Computed values

SiO2 in C2221, (110) surface, 13.0 Å film / rev-vdW-DF2 / IP 6.49 eV; vs observed: SiO2 (amorphous): ionisation energy 9.4 eV
Sc3Ga2N5 in I4/mmm, (110) surface, 4.4 Å film / LDA / IP 4.21 eV
HfPtSe<sub>4</sub> in #12, nanosheet, 2 layers / LDA / IP 5.52 eV
BaCP2 in R-3m, (10-10) surface, 4.5 Å film / GGA-PBE / IP 4.06 eV
Cd<sub>5</sub>S<sub>2</sub>Se<sub>2</sub>Te in #119, (100) face, 8.6 Å film / r2SCAN+rVV10 / IP 5.66 eV
sodium carbide in #142, (110) face, 9.5 Å film / GGA-PBEsol / IP 4.90 eV
MgCdSe<sub>2</sub> in #186, (10-10) face, 11.2 Å film / GGA-PBE / IP 5.74 eV
InGa<sub>2</sub>ScN<sub>4</sub> in #156, (11-20) face, 5.0 Å film / LDA / IP 4.96 eV